Computed values

CaZnAs (C2/m), (010) surface, 4.2 Å film
functional: HSE12s
remark: doubtful: it includes the strain energy of another functional's geometry
surface formation energy: 0.7 J/m^2